single Zn atom on freestanding monolayer h-BN with a divacancy, at the relaxed adatom position
functional: r2SCAN+rVV10
remark: this method missed its lab check
out-of-plane distance from the center plane of the sheet: 0.05 Å

am-InGaZnO4, O atom (bonded to 3 In and 1 Zn; 2.80 Å from the defect) at an O vacancy holding two H (charge 0; as two H on metals; the missing O was bonded to 2 Ga and 1 Zn; nearest metals Ga at 1.7 Å, Ga at 1.9 Å, Zn at 2.0 Å, Zn at 3.8 Å and In at 3.9 Å)
functional: HSE06 on r2SCAN geometries
remark: such values missed their lab check; a learned potential made the glass
NQCC C_Q for ¹⁷O: -1.82 MHz

wurtzite Ga0.75Sc0.25N with Y on 4.17% of the cation sites, stress-free, one quasi-random Ga34Sc12Y2N48 cell
functional: r2SCAN+rVV10
ECN(Ga): 4.0
d_mean(Ga), bond length: 1.958 Å
ECN(Sc): 4.0
d_mean(Sc), bond length: 2.081 Å
ECN(Y): 4.0
d_mean(Y), bond length: 2.208 Å

gaseous AlH2, name: aluminium dihydride
functional: PBE0-D3(BJ)//ωB97X-D3(BJ)
adiabatic ionization energy: 7.22 eV

amorphous indium gallium zinc oxide with an atomic ratio of In:Ga:Zn = 5:1:3, Zn atom (bonded to 3 O; to 4 O without the defect; 1.90 Å from the defect) at an O vacancy holding one H (charge -1; as H on metal; the missing O was bonded to 1 Ga and 2 Zn; nearest metals In at 1.6 Å, In at 1.8 Å, Zn at 1.9 Å, Zn at 3.5 Å and In at 3.6 Å)
functional: DFT-r2SCAN
remark: such values missed their lab check; a learned potential made the glass; it may ionize in a larger cell; metals trap two of the electrons, and in HSE06 such forms are almost never as stable as charge +1
⁶⁷Zn C_Q: 43.0 MHz
quadrupolar asymmetry parameter η_Q: 0.57

CH3CCCCH3* → CH3CC* + CH3C* on Al-terminated RuAl(100)
functional: r2SCAN+rVV10//rev-vdW-DF2
remark: the same calculation in rev-vdW-DF2 missed its lab check; the saddle has no imaginary mode on a rigid slab
E_TS − E_IS, with the adsorbed reactant as initial state: 1.24 eV

HfZrO4 (Cmmm), iron replacing hafnium
functional: DFT-r2SCAN
Q_Bader(Fe), q = +1: 2.01 e
Q_Bader(Fe), q = 0: 1.98 e
Q_Bader(Fe), q = -1: 1.92 e
Q_Bader(Fe), q = -2: 1.49 e
Q_Bader(Fe), q = -3: 1.32 e

amorphous HfO2 with 6.7 OH per nm², reaction O-H* + HfCp(NMe2)3 → O-Hf(C5H5)(NMe2)2* + HNMe2 (HfCp(NMe2)3 = (cyclopentadienyl)tris(dimethylamido)hafnium) at a full inhibitor layer of methanesulfonic acid (bound by MeSO3H + OH* → CH3SO3* + H2O; 4.2 per nm²), 1.19 nm² cell, gas at 10 Pa
functional: transition-state theory on ωB97M-V//r2SCAN+rVV10
remark: not checked against measurements; a higher saddle may lie on the way; an unconfirmed saddle; one patch of a glass that a learned potential made; with estimated vibrations
log k (base 10, k in s⁻¹) for the surface reaction from the adsorbed state at 250 °C: -15.8

HF-assisted water attack on SiH2(SiH3)–F (molecular model of halogen-etched silicon) with Si–F bond rupture in aqueous solution, 1 M etchant, 3 more waters treated explicitly, associative channel
functional: ωB97M-V/SMD//B3LYP-D4
remark: this method missed its lab check
free energy of the pre-reaction complex with respect to the isolated reactants at 25 °C: 27.2 kJ mol⁻¹
Gibbs free energy change for forming the intermediate adduct from the separated reactants at 25 °C: 29.8 kJ mol⁻¹
free energy of the second transition state (Si–F bond breaking and 2 hydrogen transfers) with respect to the isolated reactants at 25 °C: 59.1 kJ mol⁻¹
G_rel of the product complex (25 °C, reference: infinitely separated reactants): 44.5 kJ mol⁻¹

CuCl2 (001) surface, ligand transfer Cl* + Zn(C2H5)2 → C2H5* + ZnCl(C2H5), which hands C2H5 to a top Cu atom (originally bonded to 4 Cl), surface area of 1.67 nm² per cell
functional: HSE06-D3(BJ)//r2SCAN+rVV10
remark: not checked against measurements; a lower magnetic state may exist; its electronic state is in doubt
E_ads of the reactant prior to reaction (more negative = stronger binding): -0.03 eV
ΔE from separated reactants to adsorbed products, prior to desorption: -0.20 eV

CsCl-type LaZn, r2SCAN lattice parameters and atomic positions
functional: r2SCAN+SOC + Boltzmann transport with a constant mean free path
remark: not checked against measurements; the lattice has imaginary phonons at 295 K in one or more functionals
transverse Lorentz-force magnetoresistance Δρ/ρ (mean over three axes, B × MFP = 100 T nm): 0.50 %
transverse Lorentz-force magnetoresistance Δρ/ρ (mean over three axes, B × MFP = 1000 T nm): 14 %
longitudinal orbital MR ratio [ρ(B) − ρ(0)]/ρ(0) at Bℓ = 100 T nm, three-axis mean: 0.14 %
longitudinal orbital MR ratio [ρ(B) − ρ(0)]/ρ(0) at Bℓ = 1000 T nm, three-axis mean: 2.7 %

amorphous In-Zn oxide (In:Zn = 1:3), In atom (with a share of the trapped electrons; neighbours O at 2.16, 2.20, 2.27, 2.36 and 2.44 Å; nearest metal Zn at 3.07 Å; 1.9 Å from the defect) at an O vacancy (charge 0; the missing O was bonded to 2 In and 1 Zn; nearest metals Zn at 1.6 Å, In at 1.9 Å, In at 2.3 Å, Zn at 2.7 Å and Zn at 3.1 Å)
functional: DFT-r2SCAN
remark: not checked against measurements; a learned potential made the glass; it may ionize in a larger cell; with the core hole its sign may differ
In 1s binding energy shift in the initial-state approximation, relative to the In mean in the pristine film: 0.27 eV
In 1s BE shift (initial state only, same atom, defective minus pristine): 0.41 eV

gas-phase reaction SiH3Et → SiH3 + Et
functional: a collision-limit estimate on ωB97M(2)//PBE0-D3(BJ)
remark: not checked against measurements
log10 of the upper limit to the high-pressure-limit rate constant (s⁻¹) at 200 °C: -20.5
log10 of the upper limit to the high-pressure-limit rate constant (s⁻¹) at 300 °C: -13.6
log10 of the upper limit to the high-pressure-limit rate constant (s⁻¹) at 400 °C: -8.8

gas-phase reaction Mo(NEtMe)5 → Mo(NEtMe)4 + NEtMe
functional: a collision-limit estimate on r2SCAN-D4//PBE0-D3(BJ)
remark: not checked against measurements
log10 of the upper limit to the high-pressure-limit rate constant (s⁻¹) at 200 °C: 6.0
log10 of the upper limit to the high-pressure-limit rate constant (s⁻¹) at 300 °C: 8.4
log10 of the upper limit to the high-pressure-limit rate constant (s⁻¹) at 400 °C: 10.1

the gas-phase dissociative ionization e⁻ + WO3 → WO2⁺ + O + 2 e⁻
functional: r2SCAN-D4//ωB97X-D3(BJ)
remark: not checked against measurements
thermochemical threshold E_th(0 K): 15.06 eV

two-atom system of uncharged Cu and Sn in free space, head-on approach along the lowest potential curve found, at the stated c.m. energy
functional: scalar-relativistic PBE0
remark: not checked against measurements
distance of closest approach at 1 eV: 1.873 Å
distance of closest approach at 3 eV: 1.770 Å
distance of closest approach at 10 eV: 1.582 Å
distance of closest approach at 30 eV: 1.355 Å
distance of closest approach at 100 eV: 1.101 Å
distance of closest approach at 300 eV: 0.867 Å

SiH3* dissociation to SiH2* + H* on Ni-terminated δ-Ni2Si(100) (cell axes ordered b < a < c)
functional: harmonic transition-state theory on rev-vdW-DF2
remark: this method missed its lab check on barriers
decadic logarithm of the forward rate coefficient in s⁻¹ at 200 °C: 9.9
decadic logarithm of the forward rate coefficient in s⁻¹ at 300 °C: 10.5
decadic logarithm of the forward rate coefficient in s⁻¹ at 400 °C: 11.0
log10 of the backward rate constant in site⁻¹ s⁻¹ at 300 °C and unit coverages: 12.9

polar orthorhombic (space group No. 29) Hf0.5Zr0.5O2 co-substituted with Al (6.25% of cation sites) and Ge (3.12% of cation sites) plus compensating O-site vacancies (1.56% of O sites), fully relaxed, single Zr15Hf14Al2GeO63 SQS
functional: DFT-r2SCAN
mean static k value at fixed strain: 27.7
static dielectric tensor component ε_11 at fixed strain, with 1 along the long axis a: 19.9
constant-strain static dielectric constant, b-axis component: 28.1
ε_c at fixed strain (static, polar axis): 35.1

bilayer of a-HfO2 on top of a-InGaZn4O7, O atom (bonded to 1 H at 0.97 Å, 1 Zn at 1.98 Å and 1 Hf at 2.24 Å; bonded to the added H; 1.2 Å into the amorphous InGaZn4O7 from the interface) at an O vacancy with added NH (charge +4; 0.4 Å into the amorphous InGaZn4O7 from the interface) in a stack
functional: r2SCAN ΔSCF on HSE06 geometries
remark: atoms' shifts narrowly missed their lab check; one small model of the interface; includes a wider rearrangement of the stack; atoms move off their sites; the passivant doesn't stay bonded at the defect
O 1s core-electron binding energy shift (ΔCEBE), zeroed at the interior average of the amorphous InGaZn4O7 film without the defect: 2.26 eV

β-Si3N4(0001) with 6.0 OH/nm² and 6.0 NH/nm², reaction aniline → NHPh* + H* (by N-H scission, opening one of the surface's Si-N bonds), A = 1.50 nm² per cell
functional: HSE06-D3(BJ)//r2SCAN+rVV10
remark: not checked against measurements; the slab has a lower form
E(adsorbed products) − E(separated reactants): 0.97 eV

amorphous Si36N22C28H54 (SiCN:H, [H] = 39 at.%), reaction Si-H + NH3 → Si-NH2 + H2 of one molecule with one Si-H bond, scissile bond 1.49 Å, one site picked for a low-lying TS, Si reaction center bound to 1 H, 1 N and 2 C, departing H bound to 1 Si
functional: r2SCAN+rVV10
remark: this method missed its lab check on reaction energies; the glass is a bond-switching model
energy change on reaction (starting from the free gas and the empty glass, by-product lost to the gas phase, negative if energetically favoured): -0.63 eV

Mo-doped W(110) (one substitutional dopant, site 2.2 Å below the surface)
functional: BEEF-vdW on rescaled rev-vdW-DF2 geometries
remark: the same calculation in rev-vdW-DF2 missed its lab check on pure metals
formation energy of substitutional Mo on the W site (referenced to the elemental solids): -0.04 eV
segregation energy relative to the equivalent site 4.4 Å below the surface (negative if this site is favored): -0.01 eV

gas-phase reaction PtCpMe3 → PtCpMe2 + Me
functional: a collision-limit estimate on PBE0-D3(BJ)
remark: not checked against measurements
log10 of the upper limit to the high-pressure-limit rate constant (s⁻¹) at 200 °C: -4.6
log10 of the upper limit to the high-pressure-limit rate constant (s⁻¹) at 300 °C: -0.6
log10 of the upper limit to the high-pressure-limit rate constant (s⁻¹) at 400 °C: 2.3

a-SiO2 slab with 4.1 surface OH per nm², reaction O-[C4H12NSi]* + Ta(NMe2)5 → O-Ta(NMe2)4* + [C4H12NSi]NMe2 (Ta(NMe2)5 = pentakis(dimethylamido)tantalum) at a full inhibitor layer of bis(dimethylamino)dimethylsilane (bound by SiMe2(NMe2)2 + H* → SiC4H12N* + C2H7N; 2.1 per nm²), less one molecule per cell,, A = 1.45 nm² per cell
functional: optB88-vdW//r2SCAN+rVV10
remark: not checked against measurements; one patch of a glass that a learned potential made; the reference layer relaxed to a lower form; the slab has a lower form
E(adsorbed products) − E(separated reactants): -0.16 eV
reaction energy between isolated reactants and isolated products: -0.12 eV

Si–Si bond oxidation by H2O2 in the presence of HF in water (Si(SiH3)2(OH)-SiH3 cluster model of Si), concerted oxidation pathway, 3 extra explicit waters, 1 mol L⁻¹ pre-associated etchant
functional: ωB97M-V/C-PCM//B3LYP-D4
remark: this method missed its lab check
maximum Gibbs energy rise from the reactants or any minimum to a later transition state at 25 °C: 109.5 kJ mol⁻¹
per-bond log10 TST rate (rate in s⁻¹) for 1 M preassociated etchant at T = 25 °C: -6.4

Ta (Im-3m), bound vacancy–hydrogen pair, hydrogen uptake from gaseous H2 at a site bordered by 5 Ta, counting the cost of creating the vacancy
functional: DFT-r2SCAN
remark: not checked against measurements
solution energy without ZPE correction: 2.30 eV
solution energy E_sol including zero-point energy: 2.31 eV

layered hexagonal (held flat) Al0.75Sc0.25N with compensating vacancies on 4.17% of the cation sites and compensating vacancies on 4.17% of the N sites, fully relaxed, single Al34Sc12N46 SQS
functional: HSE06 on r2SCAN+rVV10 geometries
remark: this method missed its lab check
computed bandgap (counting any defect levels): 2.20 eV

Cr on Zr's site in free-standing monolayer 1T-ZrS2
functional: r2SCAN+rVV10
ground-state charge for electron chemical potential at midgap: -1 e

gaseous Ir(Me-amd)⁻, doublet, rearranged, anion of: (N,N'-dimethylacetamidinato)iridium
functional: ωB97X-D3(BJ)
E_ZPE: 3.540 eV

gaseous SbMe2Et
functional: PBE0-D3(BJ)
d_min(Sb-C), central atom to ligand: 2.157 Å
r_max(Sb–C), central atom to ligand: 2.167 Å
intrinsic atomic orbital charge on the central Sb: 0.72 e
net atomic charge of the central antimony atom by Bader partitioning: 1.06 e

an isolated pair of neutral Zn and As atoms, lowest electronic state found, spin-unrestricted
functional: scalar-relativistic r2SCAN
⟨S^2⟩ at 2 Å separation: 0.76
⟨S^2⟩ at 2.2 Å separation: 3.76
⟨S^2⟩ at 2.4 Å separation: 3.76

SnF4 (001) surface, reaction Sn(CH3)* + F* + CH4(g) → Sn(CH3)2* + HF(g) at a top Sn atom (originally bonded to 6 F), surface area of 1.65 nm² per cell
functional: ωB97M-V//r2SCAN+rVV10
remark: not checked against measurements; a state may be metastable
ΔE of ligand uptake: 1.92 eV